Q: What does r2SCAN with HSE06 band edges give for a Se-on-Zn antisite in wurtzite ZnSe?
A: The number of unpaired spins in charge state +2 is 0.00, the number of unpaired spins in charge state +1 is 1, the number of unpaired spins in charge state 0 is 0.00, the number of unpaired spins in charge state -1 is 1 and the number of unpaired spins in charge state -2 is 0.00.

Q: What does r2SCAN with HSE06 band edges give for a native Si interstitial in Mg2SiO4 (P-3m1) (remark: further charges may be stable)?
A: The number of unpaired spins in charge state +4 is 0.00, the number of unpaired spins in charge state +2 is 0.00, the number of unpaired spins in charge state +1 is 1 and the number of unpaired spins in charge state 0 is 0.00.

Q: What does r2SCAN with HSE06 band edges give for Al on the Mg site in Mg2PN3 (Cmc21) (remark: further charges may be stable)?
A: The number of unpaired spins in charge state +1 is 0.00 and the number of unpaired spins in charge state 0 is 1.

Task: estimate the r2SCAN with HSE06 band edges result for Ge on the P site in RuSi4P4 (P1) (Wyckoff position 1a (0.34, 0.23, 0.76)).
Answer: number of unpaired spins in charge state 0 1 and number of unpaired spins in charge state -1 0.00

Task: estimate the r2SCAN with HSE06 band edges result for O on the P site in CoP2 (P21/c) (Wyck. 4e, frac. coords [0.34, 0.63, 0.13]).
Answer: number of unpaired spins in charge state +1 0.00 and number of unpaired spins in charge state 0 1

Task: estimate the r2SCAN with HSE06 band edges result for a native O interstitial in Mo4Na3K5O16 (P1).
Answer: number of unpaired spins in charge state +1 1, number of unpaired spins in charge state 0 0.00, number of unpaired spins in charge state -1 1 and number of unpaired spins in charge state -2 0.00

Q: What does r2SCAN with HSE06 band edges give for Ge on the As site in FeSi4As4 (P1) (Wyckoff position 1a (0.33, 0.23, 0.77)) (remark: further charges may be stable)?
A: The number of unpaired spins in charge state 0 is 1 and the number of unpaired spins in charge state -1 is 0.00.

Task: estimate the r2SCAN with HSE06 band edges result for N on the O site in ZrPO4F (C2/c) (8f site at (0.16, 0.01, 0.41)).
Answer: number of unpaired spins in charge state +1 2, number of unpaired spins in charge state 0 1 and number of unpaired spins in charge state -1 0.00

Q: What does r2SCAN with HSE06 band edges give for Y on the C site in 4H-SiC (Wyckoff position 2a (0, 0, 0.19)) (remark: further charges may be stable)?
A: The number of unpaired spins in charge state +3 is 0.00, the number of unpaired spins in charge state +2 is 1, the number of unpaired spins in charge state +1 is 0.00 and the number of unpaired spins in charge state -1 is 0.00.

Q: What does r2SCAN with HSE06 band edges give for Li on the Mg site in TiMg3BaN4 (Cm) (Wyckoff position 2a (0.18, 0, 0.56))?
A: The number of unpaired spins in charge state 0 is 1 and the number of unpaired spins in charge state -1 is 0.00.

Task: estimate the r2SCAN with HSE06 band edges result for Cu on the Ti site in rhombohedral TiBaO3 (R3m) (remark: further charges may be stable).
Answer: number of unpaired spins in charge state -1 2, number of unpaired spins in charge state -2 1 and number of unpaired spins in charge state -3 0.00

Task: estimate the r2SCAN with HSE06 band edges result for a vacancy on the Ge sublattice in PtGeSe (Pca21).
Answer: number of unpaired spins in charge state +2 0.00, number of unpaired spins in charge state +1 1 and number of unpaired spins in charge state 0 0.00